Task: estimate the r2SCAN+SOC result for n-type carriers in Sc₄Te₅S (C2/m, #12) (remark: The undoped crystal's own electrons and holes change the coefficient by 10 μV/K or more up to 10²⁰ per cm³ at 300 K, up to 10²¹ at 600 K and up to 10²¹ at 900 K, and the second set's often at heavier doping and lower temperature too. Those values, of which some even have their sign reversed, hang on the overlap, and on giving electrons and holes the same relaxation time. r2SCAN can close a real gap).
Answer: Seebeck coefficient α for a doping density of 1e+18/cm³ at 900 K -5 uV/K, Seebeck coefficient α for a doping density of 1e+19/cm³ at 900 K -5 uV/K and Seebeck coefficient α for a doping density of 1e+20/cm³ at 900 K -9 uV/K

Task: estimate the HSE06+SOC result for positive charge carriers (holes) in copper magnesium tin selenide (Cu₂MgSnSe₄) (P-42m, #111).
Answer: Seebeck coefficient α for a doping density of 1e+18/cm³ at 600 K 149 uV/K, Seebeck coefficient α for a doping density of 1e+19/cm³ at 600 K 418 uV/K, Seebeck coefficient α for a doping density of 1e+20/cm³ at 600 K 244 uV/K and Seebeck coefficient α for a doping density of 1e+21/cm³ at 600 K 111 uV/K

Q: What does r2SCAN+rVV10 give for Li3AuI4 (Pmn21)?
A: The EFG Vzz (Au) is -4.76 ×10²¹ V/m², the EFG asymmetry parameter η at the Au site is 0.20, the magnitude of CQ(Au) is 63.0 MHz and the maximum gold nuclear quadrupole resonance (NQR) frequency is 31.7 MHz.

Q: What does r²SCAN give for the 193Ir Mössbauer spectrum of Sc6IrAs2 (P-62m)?
A: The Ir quadrupole splitting is 3.23 mm/s, the EFG Vzz (Ir) is 20.9 ×10²¹ V/m² and the EFG asymmetry parameter η at the Ir site is 0.00.

Q: What does r2SCAN+SOC give for Ge₇Si₂₅ (P1, #1) (remark: The undoped crystal's own electrons and holes change the coefficient by 10 μV/K or more up to 10¹⁸ per cm³ at 600 K and up to 10¹⁹ at 900 K, and the second set's often at heavier doping and lower temperature too. Those values hang on the gap, and on giving electrons and holes the same relaxation time. r2SCAN usually makes a gap too narrow. HSE06 gives these bands a gap of 1.03 eV)?
A: The intrinsic electrical conductivity divided by the relaxation time at 300 K is 5.8e-06 ×10¹⁸ per Ω m s.

Q: What does r2SCAN+rVV10 give for NaTeCl₆ (C2/m, #12)?
A: The calculated minimum direct energy gap is 0.43 eV and the calculated band gap in the presence of spin-orbit coupling is 0.34 eV.

Q: What does r²SCAN give for cristobalite-type PON (I2₁2₁2₁, #24)?
A: The rms displacement of N along the a axis at 298 K is 0.079 Å, the r.m.s. amplitude of vibration of nitrogen parallel to the b axis at 298 K is 0.084 Å and the √⟨u_c²⟩ of N at 298 K is 0.089 Å.

Q: What does r²SCAN give for antimony-tellurium glass (17 at.% Sb and 83 at.% Te)?
A: The static dielectric constant is 37.674.

Q: What does r²SCAN give for Hf₃NiRhAuAl₃ (P-6, #174)?
A: The EFG Vzz (Hf) is 10.3 ×10²¹ V/m², the EFG asymmetry parameter η at the Hf site is 0.12, the magnitude of CQ(Hf) is 839 MHz and the maximum hafnium nuclear quadrupole resonance (NQR) frequency is 179 MHz.

Task: estimate the r²SCAN result for barium palladium antimonide (BaPd₂Sb₂) (P4/nmm, #129).
Answer: hyperbolic bandwidth 0.00 eV

Task: estimate the HSE06+SOC result for the GaP₁₋ₓSbₓ (x = 0.6875)/AlP₁₋ₓSbₓ (x = 0.625) interface on a (001) InP substrate.
Answer: ΔEc (second layer relative to the first layer) 0.024 eV and calculated Eg(first layer) 0.926 eV

Q: What does r2SCAN with HSE06 band edges give for an Al-on-Hf substitution (Al(Hf)) in Hf₃GeO₈ (I-42m, #121) (Wyckoff position 4d (0, 0.5, 0.25), growth conditions most favorable for the defect)?
A: The defect formation energy E^f for a mid-gap Fermi level is -0.22 eV.

Task: estimate the HSE06+SOC result for beryllium phosphide (BeP₂) (P4₁2₁2, #92).
Answer: carrier concentration n = p in the undoped material at 900 K 4.3e+14 per cm³

Q: What does r²SCAN give for CaNiN (P4/mmm)?
A: The single-crystal elastic constant C11 is 161 GPa, the single-crystal elastic constant C12 is 56.0 GPa, the single-crystal elastic constant C13 is 35.0 GPa, the single-crystal elastic constant C33 is 500 GPa, the single-crystal elastic constant C44 is 31.7 GPa and the single-crystal elastic constant C66 is 70.2 GPa.

Task: estimate the r²SCAN result for LaCeH2S2 (P-6m2).
Answer: hole effective mass in the ab plane 23 m0

Task: estimate the HSE result for lanthanum aluminum chromium sulfide (La₃AlCrS₇) (P2₁, #4).
Answer: calculated minimum direct energy gap 2.12 eV

Q: What does r²SCAN give for chromium manganese ruthenium germanide (CrMnRuGe) (I-4m2, #119)?
A: The 3d-projected electron count per Cr site in the occupied bands is 5.0, the DOS-weighted average of E − EF over occupied Cr 3d states is -2.12 eV, the 3d-projected electron count per Mn site in the occupied bands is 5.6, the DOS-weighted average of E − EF over occupied Mn 3d states is -2.96 eV, the 4d-projected electron count per Ru site in the occupied bands is 7.5 and the DOS-weighted average of E − EF over occupied Ru 4d states is -2.59 eV.

Q: What does r²SCAN give for the 189Os Mössbauer spectrum of UOs4B4 (I41/acd)?
A: The nuclear quadrupole coupling constant of osmium is 8.08 mm/s, the EFG Vzz (Os) is 11.3 ×10²¹ V/m² and the EFG asymmetry parameter η at the Os site is 0.49.

Task: estimate the r²SCAN result for HoTaO4 (C2/c).
Answer: polaron-renormalized hole effective mass 7.3 m0

Q: What does r²SCAN give for osmium-189 Mössbauer spectra of double perovskite Sr₂CrOsO₆ (R-3, #148)?
A: The nuclear quadrupole coupling constant of osmium is 0.46 mm/s, the EFG Vzz (Os) is 0.65 ×10²¹ V/m² and the EFG asymmetry parameter η at the Os site is 0.00.

Q: What does r²SCAN give for a neutral Ti vacancy defect (v(Ti)) in monoclinic Bi₄Ti₃O₁₂ (Wyckoff 2a, (x, y, z) = (0.83, 0.25, 0.49), Ti-rich chemical potentials)?
A: The formation energy is 12.02 eV.

Q: What does r²SCAN give for intermetallic Ir₂TiSn (I4/mmm, #139)?
A: The EFG Vzz (Ir) is -0.50 ×10²¹ V/m², the EFG asymmetry parameter η at the Ir site is 0.00, the magnitude of CQ(Ir) is 9.85 MHz and the maximum iridium nuclear quadrupole resonance (NQR) frequency is 4.93 MHz.

Task: estimate the r²SCAN result for CaMnN2 (Pnma).
Answer: antiferromagnetic transition temperature 386 K, MFA critical temperature Tc 763 K, Curie–Weiss θ 79 K, magnon energy bandwidth 352 meV, spin-wave velocity along the fastest direction 40 km s⁻¹ and minimum spin-wave velocity 28 km s⁻¹

Q: What does G0W0@PBE give for chalcopyrite AgGaSe₂ (I-42d, #122) (at the r2SCAN geometry)?
A: The calculated bandgap is 1.36 eV.
In experiments on it, the band gap is 1.8 eV (chalcopyrite, 298 K).